DFT results

crystal	space group	functional	result	experiment
FeSO4·4H2O	P21/c	r2SCAN+U+rVV10 shifted to the HSE06 gap	n(0) 1.57; electronic dielectric constant 2.47; 589 nm refractive index 1.58; optical birefringence (λ → ∞) 0.019; Δn(589 nm) 0.019; V-number 70	refractive index 1.533 (at 589 nm)
Ge2P4Sr3	P21/c	r2SCAN+rVV10 shifted to the HSE06 gap	n(0) 2.97; electronic dielectric constant 8.82; 589 nm refractive index 3.78; optical birefringence (λ → ∞) 0.152; Δn(589 nm) 0.392; E_onset (direct absorption, α = 1/μm) 1.93 eV	-
BrH2LaS2	P21/m	r2SCAN shifted to the HSE06 gap	n(0) 2.08; electronic dielectric constant 4.33; 589 nm refractive index 2.15; optical birefringence (λ → ∞) 0.024; Δn(589 nm) 0.032; V-number 22	-
CrF2LiO8P2V	P1	r2SCAN+U shifted to the HSE06 gap	n(0) 1.86; electronic dielectric constant 3.45; 589 nm refractive index 1.95; optical birefringence (λ → ∞) 0.297; Δn(589 nm) 0.422; E_onset (direct absorption, α = 1/μm) 2.63 eV	-
Ag7F31Zr6	R-3	r2SCAN shifted to the HSE06 gap	n(0) 1.67; electronic dielectric constant 2.78; 589 nm refractive index 1.68; optical birefringence (λ → ∞) 0.012; Δn(589 nm) 0.013; V-number 61	-
RbTaCl6	R-3m	r2SCAN+rVV10 shifted to the HSE06 gap	n(0) 1.91; electronic dielectric constant 3.66; 589 nm refractive index 1.99; optical birefringence (λ → ∞) 0.002; Δn(589 nm) 0.002; V-number 16	-
Cs2Mn3S4	C222	r2SCAN+rVV10 shifted to the HSE06 gap	n(0) 2.15; electronic dielectric constant 4.61; 589 nm refractive index 2.24; optical birefringence (λ → ∞) 0.110; Δn(589 nm) 0.141; V-number 15	-
CoO12Pu3Rb2	R-3m	r2SCAN shifted to the HSE06 gap	n(0) 2.29; electronic dielectric constant 5.24; 589 nm refractive index 2.48; optical birefringence (λ → ∞) 0.124; Δn(589 nm) 0.166; E_onset (direct absorption, α = 1/μm) 2.52 eV	-